- methylated a-SiO₂ slab modeling SiOCH, bearing 2.8 Si-CH₃ groups and 1.4 OH groups per nm², (benzene)(1,3-cyclohexadiene)ruthenium adsorbed on a full inhibitor layer of (dimethylamino)trimethylsilane (bound by SiMe3(NMe2) + H* → SiC3H9* + C2H7N; 0.7 per nm²), lateral cell area: 1.45 nm²: ωB97M-V//r2SCAN+rVV10 (remark: not checked against measurements; one patch of a glass that a learned potential made; the slab may have a lower form) molecular adsorption energy (negative if bound) -0.72 eV